DFT results

sinoite (disilicon dinitride oxide), C(N) defect, sublattice concentration 1/12; GGA-PBE; cell spin magnetic moment: 1 Bohr magnetons; largest atomic spin magnetic moment: 0.372 Bohr magnetons
tetragonal Mg3F2Br4 (#139), S(Br) defect, sublattice concentration 1/16; GGA-PBEsol; cell spin magnetic moment: 0.999 Bohr magnetons; largest atomic spin magnetic moment: 0.452 Bohr magnetons
Suzuki-type VLi6Cl8, neutral Va(Cl) defect (5-fold site), simulation box of 30 atoms; r2SCAN meta-GGA; cell spin magnetic moment: 6.999 Bohr magnetons; largest atomic spin magnetic moment: 2.907 Bohr magnetons
cubic AgYCs2F6 (#225), Cd(Ag) defect, sublattice concentration 1/4; r2SCAN+rVV10; cell spin magnetic moment: 1 Bohr magnetons; largest atomic spin magnetic moment: 0.211 Bohr magnetons
Ga4TeSe2S (P3m1), neutral Ga-on-Se antisite (site 1 of 2), 32-atom cell; PBE+D4 (remark: doubtful: the moment doesn't fit the electron count, so bands are partly filled on this k-mesh); cell spin magnetic moment: 0.772 Bohr magnetons; largest atomic spin magnetic moment: 0.146 Bohr magnetons
rhombohedral Al4C3 (R-3m), Ge substituting for Al (site 1 of 2), 1 in 16; revPBE (remark: doubtful); cell spin magnetic moment: 0.080 Bohr magnetons; largest atomic spin magnetic moment: 0.002 Bohr magnetons
tetragonal Na2MoO4 (sodium molybdate) (#141), Nb(Mo) defect, sublattice concentration 1/4; GGA-PBE; cell spin magnetic moment: 0.999 Bohr magnetons; largest atomic spin magnetic moment: 0.179 Bohr magnetons
monoclinic ordered Ge1.5Si1.5N4 (#6), neutral Va(Ge) defect (site 1 of 3), simulation box of 28 atoms; GGA-PBE; cell spin magnetic moment: 4 Bohr magnetons; largest atomic spin magnetic moment: 0.353 Bohr magnetons
rhombohedral FeNiSb (#160), neutral Va(Sb) defect, simulation box of 24 atoms; r2SCAN meta-GGA (remark: doubtful); cell spin magnetic moment: 0.026 Bohr magnetons; largest atomic spin magnetic moment: 3.295 Bohr magnetons
orthorhombic SnIn7Sb6As2 (#42), pair in the close arrangement; optB88-vdW (remark: doubtful); cell spin magnetic moment: 0.393 Bohr magnetons; largest atomic spin magnetic moment: 0.040 Bohr magnetons
Ga2Al2P3As (Pmm2), neutral Al-on-P antisite (site 1 of 2), 32-atom cell; PBE+D3(BJ) (remark: doubtful); cell spin magnetic moment: 0.188 Bohr magnetons; largest atomic spin magnetic moment: 0.020 Bohr magnetons
β-silicon nitride, Ge(N) defect (site 1 of 2), sublattice concentration 1/16; GGA-PBEsol (remark: doubtful); cell spin magnetic moment: 0.333 Bohr magnetons; largest atomic spin magnetic moment: 0.034 Bohr magnetons